Within HSE, MgAg₂SiTe₄ (space group I4̄2m) (-1.5% uniaxial strain parallel to [110]) is found to have a theoretical band gap of 1.40 eV.
Mg4SiGe3P2As6 (space group P1) (+1.5% uniaxial strain along [001]) was studied in PET-OMat-S (machine-learned potential), where its volume equals 24.5 Å³ per atom.
the scandium manganese lead silicide Sc₄Mn₄PbSi₃ (space group I4mm) (AFM stacking of FM (101) layers) was studied in HSE, where its magnetic moment equals 0.00 μB per atom.
the beryllium cadmium sulfide BeCd₃S₄ (space group I4̄2m) (+2% uniaxial strain parallel to [110]) was studied in GGA-PBEsol, where its theoretical band gap equals 1.58 eV.